Computed values

HISS gives V_O with 2 added F near the m-HfO2(001)/a-SiO2 interface (defect depth 2.5 Å from interface 1, host m-HfO2) (remark: one site in one model; shallow levels aren't counted) a stable charge q for E_F at the VBM of monoclinic HfO2 of 2 e and a lowest-formation-energy charge state for E_F at the conduction band edge of m-HfO2 of 0.00 e.